Simulation summary

vdW-DF3-opt2 run on Sc3Cu3SiGe2(10-10) surface (P-62m), 22.2 Å slab finished: work function φ = 3.44 eV
HISS run on Sc3NiZn2(010) surface (Cmmm), 13.7 Å slab finished: work function φ = 3.97 eV
DFT (PBEsol) run on TaAlSi (P3212), (0001) surface, 6.7 Å film finished: work function φ = 4.06 eV
rVV10 run on Hf3PtS4Te4 (P2/m), two-dimensional crystal, thickness 1 layer finished: work function φ = 5.07 eV
DFT (r2SCAN) run on K2IrO4(001) surface (C2/m), 11.6 Å slab finished: work function φ = 3.17 eV
DFT (r2SCAN) run on Co2Ga2Sn(0001) surface (P-3m1), 14.6 Å slab finished: work function φ = 4.82 eV
DFT (r2SCAN) run on MgSc3Fe2(110) surface (P4/mmm), 4.4 Å slab finished: work function φ = 2.79 eV
DFT (PBEsol) run on rutile MoO2(110) surface, 13.9 Å slab finished: work function φ = 5.57 eV [experiment: MoO2 (P21/c): work function = 5.9 eV (photoemission spectroscopy)]
PBEsol+U run on LaSnO, thin (100)-oriented layer, ~10 Å thick, indexed on the ordered crystal's axes, outermost La replaced by Gd finished: work function φ = 3.21 eV
DFT (LDA) run on NbPt2, thin (110)-oriented layer, about 10 Å thick, with tantalum in place of the outermost niobium finished: work function φ = 4.94 eV
DFT (PBEsol) run on ScV2(110) surface (I4/mmm), 9.0 Å slab finished: work function φ = 4.03 eV
DFT (r2SCAN) run on TiTaWRu(110) surface (P4mm), 8.9 Å slab finished: work function φ = 4.62 eV
rev-vdW-DF2 run on Ta2BSe2 (R-3m), sheet, 1 layer finished: work function φ = 5.30 eV
DFT (r2SCAN) run on Ca3Ni4In4(001) surface (I-43m), 7.7 Å slab finished: work function φ = 4.14 eV
r2SCAN+SOC run on Hf2S(11-20) surface (P63/mmc), 10.0 Å slab finished: work function φ = 3.40 eV
DFT (LDA) run on TaAuAl(001) surface (P4/nmm), 8.7 Å slab (remark: doubtful) finished: work function φ = 4.88 eV
DFT (r2SCAN) run on Fe4Pt(110) surface (I4/m), 4.6 Å slab finished: work function φ = 3.89 eV
HISS run on LaZnAl(110) surface (Pnma), 7.9 Å slab finished: work function φ = 3.03 eV
DFT (r2SCAN) run on Ir4Co, (0001) film, about 11 Å thick ({111} on the underlying cubic axes), with Rh for the outermost Ir finished: work function φ = 5.12 eV
hybrid DFT (HSE06) run on Ta5W4Pt (P4/mmm), (110) surface, 6.9 Å film finished: work function φ = 4.88 eV
mTASK run on ScRhAu2 (I4/mmm), (100) surface, 9.7 Å film finished: work function φ = 3.79 eV
DFT (PBEsol) run on LaPdAuGe2, thin (100)-oriented layer, ~9 Å thick, indexed on the ordered crystal's axes, outermost Au replaced by Ag finished: work function φ = 4.12 eV
r2SCAN+D3(BJ)-ATM run on LaYPt2(010) surface (Amm2), 5.7 Å slab finished: work function φ = 3.32 eV
DFT (r2SCAN) run on WAu(110) surface (Pm-3m), 9.0 Å slab finished: work function φ = 5.04 eV